Simulation summary

missing oxygen atom in the amorphous InGaZnO4 network (mean value over the sites) was studied in DD-PBE0 + transition-state theory with r²SCAN prefactors (remark: a learned potential made the glass; not checked against measurements; in r2SCAN it would probably ionise first at most sites; a larger cell would probably lower r2SCAN's barrier at most sites), where its log10(k/s⁻¹) for the lowest-barrier vacancy jump at 100 °C, q = 0 equals -9.4, its log10(k/s⁻¹) for the lowest-barrier vacancy jump at 250 °C, q = 0 equals -2.8 and its log10(k/s⁻¹) for the lowest-barrier vacancy jump at 400 °C, q = 0 equals 0.9.